Calculated properties

(Ga, Ta) co-doped monoclinic Hf$_{0.5}$Zr$_{0.5}$O$_{2}$ (P21/c) with 6.25% Ga and 6.25% Ta on the cation sites, stress-free, one quasi-random Hf14Zr14Ga2Ta2O64 cell
functional: r2SCAN+rVV10
mean static k value at fixed strain: 19.2
smallest principal component of the clamped static dielectric tensor: 15.8
intermediate principal value of the clamped static dielectric tensor: 20.1
greatest principal value of the static relative permittivity tensor at zero strain change: 21.6

gas-phase reaction YCp2(CF3) → YCp2 + CF3
functional: ωB97M(2)//PBE0-D3(BJ)
remark: not checked against measurements
ΔH$_{diss}$(298 K) of the bond: 364.6 kJ/mol

H⁺ fragment ion production via e⁻ + CH$_{2}$ClCH$_{2}$Cl → CH$_{2}$ClCHCl + H⁺ + 2e⁻ in the gas phase, parent molecule: 1,2-dichloroethane
functional: r2SCAN-D4//ωB97X-D3(BJ)
thermochemical threshold E$_{th}$(0 K): 17.46 eV

F⁺ fragment ion production via e⁻ + TaF$_{4}$(NCO) → TaF$_{3}$(NCO) + F⁺ + 2e⁻ in the gas phase
functional: r2SCAN-D4//ωB97X-D3(BJ)
remark: not checked against measurements
thermochemical threshold E$_{th}$(0 K): 23.56 eV

gaseous tetramethoxotin (Sn(OMe)4), C atom (bonded to 3 H and O; one of 4 alike), isolated molecule
functional: r2SCAN+rVV10
C–H bond length: 1.09 Å
C–O bond length: 1.43 Å

Ni in place of one Cu atom 1.8 Å below the Cu(100) surface
functional: rev-vdW-DF2
height h of Ni above the top atoms of the bare surface: -1.75 Å
off-site displacement of Ni: 0.01 Å
Ni–Cu NN distance: 2.49 Å
partial charge on Ni from Bader analysis: -0.07 e
greatest distance moved by a host atom: 0.02 Å

CuAu-ordered Ga$_{0.5}$Al$_{0.5}$As, gallium-site molybdenum (MoGa), an ordered alloy
functional: r2SCAN
nearest-neighbour Mo–As distance, charge state +1: 2.49 Å
off-center displacement of Mo (charge state +1): 0.04 Å

LaOs$_{4}$Sb$_{12}$ (space group Im-3, cubic), r2SCAN structure
functional: PBEsol + Boltzmann transport with a constant relaxation time
remark: the same calculation in r2SCAN missed its lab check on Hall coefficients for a constant mean free path
low-field Hall coefficient R$_{0}$ at T = 295 K: 22.5 ×10⁻¹⁰ m³/C